Calculated properties

isolated Mg(ads) at step B (triangular microfacet) of Au(111) | r2SCAN+rVV10 (remark: this method missed its lab check on metal adatoms) | adatom adsorption energy at the lower step edge, referenced to the isolated atom (negative if bound) -3.070 eV
transition state of the gas-phase protolysis Ti(CH3)(NH2)Cp2 + NH3 → Ti(NH2)2Cp2 + CH4, via the spin-singlet route | ωB97X-D3(BJ) | length of the forming H–C bond 1.71 Å | Mayer bond order between the bond-forming H and C atoms 0.37
hydrogen adatom on Si-terminated PtSi(011) (lattice axes b < a < c) bearing 7.6 preadsorbed F atoms per square nanometre, periodic surface cell of 1.58 square nanometres | optB88-vdW//rev-vdW-DF2 (remark: the same calculation in rev-vdW-DF2 missed its lab check on clean surfaces; the surface itself rearranges; the layer rearranges into a lower form than its reference; an adsorbed state may be short-lived; the layer has a lower arrangement that the search missed; may include a further rebuilding of the surface) | formation energy with H2(g) as the reference state 0.03 eV | coverage-induced change in adsorption energy from the clean surface (positive if weaker) 0.66 eV
Σ27 (115)[1-10] symmetric tilt GB in fcc Cu containing Mo, substituted for Cu, areal solute concentration 1.0 atoms/nm² | PBEsol + Landauer transport (remark: the same calculation in r2SCAN missed its lab check on pure metals' clean boundaries; may depend on the cell's size; what a magnetic solute adds depends strongly on the functional; the functionals differ on the solute's moment; may not be converged; the boundary changed form in its last relaxation; its magnetic state is unsure) | excess specific resistance relative to the clean boundary 0.301 fΩ m² | RA 0.423 fΩ m² | average probability of electron reflection 32.4 % | conductance per area from the Landauer formula 0.7657 ×10¹⁵ S/m²
hydroxylated monoclinic HfO2(-111) surface (2.3 terminal OH/nm², 2.3 bridging OH/nm²), surface Hf atom (bonded to 7 O and H; 2.0 Å below the adsorbate-free surface's top heavy atom) beside intact adsorbed SiH3(NEt2), surface coverage 0.76 nm⁻² | PBEsol ΔSCF on r2SCAN+rVV10 geometries (remark: its lab check passed, but had no case like this; its calibration, in a metal, may not carry over; less sure for a transition metal in a compound) | Hf 4f7/2 binding energy (referenced to the vacuum level of the adsorbate-free surface, calibrated to one measured line) 21.03 eV
MgO(111) hydroxylated to 13.1 bridging OH per nm², band of the Hf-O stretch of O bonded to Hf and three Mg (mixed with the Mg-O stretch of O bonded to Hf and three Mg; one mode per cell) at the reacting site after the step O-H* + Hf(NMe2)4 → O-Hf(NMe2)3* + HNMe2, slab model with a cell area of 0.9 nm² | rev-vdW-DF2 (remark: not checked against measurements; the product may have lower forms) | surface-normal component of the infrared intensity per cell 130 km/mol
RuSi (Pm-3m), Sc diffusion by exchange with a vacancy, substituting for Si, as a complex with a vacant Si site | r2SCAN meta-GGA | Bader charge of Sc in the lowest-energy configuration 1.48 e | m_Sc, lowest-energy state 0 μ_B | ground-state relaxation volume -0.9 Å3 | shortest Sc–Ru interatomic distance in the most stable configuration 2.58 Å | shortest Sc–Si interatomic distance in the most stable configuration 2.89 Å
interstitial La in amorphous Ni50Ta50, largest-void insertion with ionic relaxation, mean of the per-site values | r2SCAN meta-GGA (remark: a learned potential made the glass) | electrons lost by La at its resting site (Bader analysis) 0.90 e | QTAIM atomic volume of La at the equilibrium position 19.2 Å3 | local moment on the La atom at its resting site 0 μ_B | minimum interatomic distance to La at its resting site 2.54 Å
clean m-WO3(001) surface with an adsorbed Rh_2 cluster, most stable structure located, not reacted with the substrate | r2SCAN+rVV10 (remark: this method missed its lab check) | Eb/n relative to isolated adatoms (positive = attractive) -0.17 eV | single-atom removal energy, referenced to an isolated adatom on the surface -0.34 eV | excess energy per atom relative to the bulk metal 2.47 eV | mean adsorption energy per atom relative to free atoms (positive = exothermic) 3.32 eV
monoclinic Ga2O3, O-site N next to Ga-site Li, charge +2, at a 3-fold site of O and a 4-fold site of Ga, C1 symmetry, local vibrational mode: the highest of 3 | r2SCAN meta-GGA (remark: its lab check passed, but had no case like this) | harmonic ¹⁴N → ¹⁵N isotope shift for the defect N atom -22.0 cm-1
MoP (P-6m2), Pt on Mo's site | PBEsol on r2SCAN geometries (remark: not checked against measurements) | dissolution energy of Pt with elemental bulk Pt and Mo as reference states 2.15 eV
α-Al2O3 (R-3c), H at an interstitial site next to Al-site Hf, lowest-energy structure taken separately for each charge | DD-r2SCAN (remark: not checked against measurements) | ε(0/1−) − Ev 8.71 eV | pressure coefficient of ε(0/-1) − EV 15 meV/GPa | pressure coefficient of the depth of the (0/-1) charge transition level below the conduction band edge 35 meV/GPa
monoclinic ZrO2, Zr-site Pd, charge +2, spin 1, about C1 symmetry, nucleus: Zr with 7 O at 2.03 to 2.33 Å, 2.33 Å from the atom with the most spin | PBEsol on HSE06 geometries (remark: hardly checked against measurements for such a metal; a lower, rearranged state exists; the isotropic part lacks core polarization) | ⁹¹Zr anisotropic hyperfine coupling constant b (A∥ = a + 2b) -0.43 MHz
α-quartz SiO2, O-site F next to O-site C, μ_tot(q = 0) = 1 μB, μ_tot(q = -1) = 0 μB | HSE06 hybrid DFT | ε(0/1−) − Ev 4.45 eV | Ec − ε(0/1−) 3.37 eV
amorphous indium gallium zinc oxide with an atomic ratio of In:Ga:Zn = 10:1:1, O atom (bonded to 4 In; 3.25 Å from the defect) at an O vacancy with one H 3.1 Å away (charge -1; as H on metal; the missing O was bonded to 4 In; the metals nearest to the vacant site are In at 1.7 Å, In at 1.9 Å, In at 2.2 Å, In at 3.1 Å and In at 3.7 Å) | r2SCAN meta-GGA (remark: such values missed their lab check; a learned potential made the glass; it may ionize in a larger cell; metals trap two of the electrons, and in HSE06 such forms are almost never as stable as charge +1) | ¹⁷O quadrupolar coupling constant C_Q -1.95 MHz | quadrupole asymmetry parameter η 0.85
outward diffusion of H at the Al-terminated NiAl(100) surface, 1.5 H atoms/nm², from its most stable site up to 2.15 Å deep to that on the surface | rev-vdW-DF2 (remark: not checked against measurements) | ZPE-uncorrected overall barrier 0.09 eV | zero-point energy (ZPE) contribution to the activation barrier -0.02 eV | attempt frequency ν0 (T = 300 °C) 8.8e+12 s⁻¹
Ta2C (P-3m1), In migration by the vacancy mechanism, on Ta's site, paired with a vacancy of Ta | optB86b-vdW on r2SCAN geometries (remark: the same calculation in r2SCAN missed its lab check) | Ea for diffusion at constant cv 2.84 eV
adsorbate-free W(110), C atom (bonded to 2 H, N and C; one of 2 alike) of intact adsorbed SiMe3(NEt2), surface coverage 0.88 nm⁻² | PBEsol ΔSCF on r2SCAN+rVV10 geometries (remark: not checked against measurements) | core-level C 1s binding-energy shift (relative to C bonded to 2 H, N and C in gaseous SiMe3(NEt2), after adding the adsorbate-free surface's work function) -0.39 eV
hafnon (HfSiO4), Hf-site Y next to a Si antisite on the Hf site, charge 0, spin 1/2, about Cs symmetry, nucleus: Si with 4 O at 1.59 to 1.70 Å, 1.7 Å from the atom with the most spin | HSE06 hybrid DFT (remark: a lower, rearranged state exists; the isotropic part lacks core polarization) | weakest principal silicon-29 hyperfine coupling 28.4 MHz | median-magnitude eigenvalue of A(²⁹Si) 30.9 MHz | ²⁹Si HF tensor principal value Aii (largest in magnitude) 32.3 MHz
Al2SiO5 glass, reaction Si-O + H2 → Si-H + H-O of one molecule with one Si-O bond, lowest value found among bonds of this type | r2SCAN on r2SCAN+rVV10 geometries (remark: the same calculation in r2SCAN+rVV10 missed its lab check on reaction energies; a learned potential made the glass; the search is unsure in glasses with a metal) | overall reaction energy from the free gas molecule and guest-free glass to the product (negative if downhill) 0.56 eV
amorphous In-Ga-Zn oxide (In:Ga:Zn = 2:3:1), In atom (bonded to 4 O and 1 H; to 4 O without the defect; 2.40 Å from the defect) at an O vacancy holding one H (charge +1; as H on metal; the missing O was bonded to 3 In; nearest metals In at 2.0 Å, In at 2.1 Å, In at 2.4 Å, Ga at 3.1 Å and Zn at 3.3 Å) | r2SCAN meta-GGA (remark: not checked against measurements; a learned potential made the glass; without the cell's charged background, about 0.2 eV higher per unit of positive charge; with the core hole its sign may differ) | In 1s binding energy shift in the initial-state approximation, relative to the In mean in the pristine film 0.45 eV | In 1s BE shift (initial state only, same atom, defective minus pristine) 0.72 eV
non-crystalline In-Zn oxide of metal composition In:Zn = 2:1, O atom (bonded to 3 In; 3.38 Å from the defect) at an O vacancy (charge +2; the missing O was bonded to 3 In; nearest metals In at 2.0 Å, In at 2.5 Å, In at 3.4 Å, In at 3.5 Å and In at 3.7 Å) | r2SCAN meta-GGA (remark: such values missed their lab check; a learned potential made the glass) | ¹⁷O quadrupolar coupling constant C_Q 4.27 MHz | quadrupole asymmetry parameter η 0.71
α-quartz GeO2 (P3121), Ge-site P, μ_tot(q = 0) = 1 μB, μ_tot(q = -1) = 0 μB | DD-r2SCAN (remark: one charge is never the lowest (negative U); such barriers missed their lab check, and real ones can be far lower) | classical electron capture barrier at charge 0 from the configuration coordinate diagram 0.12 eV | Marcus activation energy for electron capture by the defect in charge state 0 0.11 eV
CH3CHCHN(CH3)CH3 adsorbed on Al-terminated Ni2Al3(10-11) | rev-vdW-DF2 | shortest C-Al distance (adsorbate C, surface Al) 2.06 Å | shortest N-Al distance (adsorbate N, surface Al) 2.11 Å | maximum C–C bond distance in the adsorbate 1.55 Å | d_max(C-N) within the adsorbate 1.54 Å
amorphous InGaZnO4 with a surface OH density of 6.9 nm⁻², reaction O-InEt2* + H2O → O-InEt(OH)* + C2H6 (co-reactant's ligand exchange; following O-H* + InEt3 → O-InEt2* + C2H6; the grafted In is bonded to two O of the surface), computational cell spanning 1.16 nm^2 | transition-state theory on rev-vdW-DF2//r2SCAN+rVV10 (remark: r2SCAN+rVV10 missed its lab check on barriers; one patch of a glass that a learned potential made; other bonds change too; the barrier may be largely the molecule's release from another site) | log10(k/s⁻¹) from the adsorbed state at 300 °C 1.4 | log10(k/s⁻¹) from the adsorbed state at 400 °C 3.0
initially bare Si(100), with buckled dimers (p(2×2)), then modified (added Br: 10.2 per nm²), recoil ejection of Br from the surface, kick along the outward normal to the Br atom, which has 1 Br-Si bond to the surface and is outermost, 1.18 nm² cell at 0 K, one trajectory after a recoil of 3.014 eV, the departing fragment being the kicked atoms with any ligands that hung on them, less any that have broken away | r2SCAN molecular dynamics | maximum restoring force on the departing fragment 1.85 eV/Å | height of the departing fragment above its starting position at the greatest restoring force 1.01 Å
second TS in the aqueous Al-N bond-breaking reaction between H2SO4 and the Al(OH)2(H2O)-NHAl(OH)2(H2O) cluster model of AlN, 3 further explicit waters, etchant at 1 mol/L, its parts already together, a path on which the metal first binds the new group; at this point: Al-N breaks and H transfer | B3LYP-D4/C-PCM | interatomic distance r(Al-N) for the bond to the departing group 3.506 Å | absolute value of the imaginary frequency 70 cm-1
HfN film grown by thermal ALD from sequential HfCl4 and NH3 exposures, in that order, on Hf/N-terminated HfN(100), doses: 10 Pa for 2 s then 100 Pa for 10 s, with 5 s purges | a mean-field microkinetic model on optB88-vdW//rev-vdW-DF2 (worse than guessing on published processes) (remark: this model missed its lab check; the model lacks some of a nitride's states, so a lack of growth may be false; saturation is unsure, as dense layers rebuild the surface; no growth of HfN; that may be false, as this functional puts deposition too far uphill) | net Hf atom uptake per ALD cycle at 100 °C 0.00 atoms/nm² | net N atom uptake per ALD cycle at 100 °C 0.00 atoms/nm² | net Hf atom uptake per ALD cycle at 200 °C 0.00 atoms/nm² | net N atom uptake per ALD cycle at 200 °C 0.00 atoms/nm² | net Hf atom uptake per ALD cycle at 300 °C 0.00 atoms/nm² | net N atom uptake per ALD cycle at 300 °C 0.00 atoms/nm²
Pt (Fm-3m), surface step with line direction [011] on the (100) plane, no reconstruction, monolayer-high | DFT (PBEsol) (remark: not checked against measurements; not converged with the slab's thickness or the k-mesh; fitted to a few narrow terraces) | inverse-square step repulsion constant A (A/w² contribution to the step energy per length at separation w) 678 meV Å
TiSi2 (Cmcm), (001) slab, C49 structure, axes a < c < b, 17.8 Å slab, relaxed in the 1×1 cell, cut between atomic planes 1.78 Å apart, with Ti and Si outermost on both sides, for the outermost Si atom | r2SCAN meta-GGA | outward relaxation relative to the bulk-terminated position 0.10 Å | displacement parallel to the surface from the ideal bulk site 0.18 Å | QTAIM atomic charge -0.58 e | closest Si–Si separation 2.345 Å
β-Si3N4(10-10) with surface densities of 4.5 nm⁻² for NH2 and 4.5 nm⁻² for NH, band of the symmetric C-H stretch of CH3 bonded to N (the lower in wavenumber of 2 such; one mode per cell) at the reacting site after the step N-H* + Hf(NMe2)4 → N-Hf(NMe2)3* + HNMe2, slab model with a cell area of 1.3 nm² | rev-vdW-DF2 (remark: such values missed their lab check in r2SCAN+rVV10; the product may have lower forms) | harmonic frequency ω 2784 cm-1
interstitial H near the interfaces of the Hf0.5Zr0.5O2/SiO2 stack on Si(001), d = 1.7 Å into a-SiO2 from the first SiO2/Hf0.5Zr0.5O2 interface (interface 2), 1×O in the +1 state, 2×Hf in the -1 state | r2SCAN meta-GGA (remark: one site in one model; its depth differs with its charge; the same calculation in HSE06 missed its lab check) | Hubbard U of the defect level, U_eff, with q = 0 as the middle charge state -4.27 eV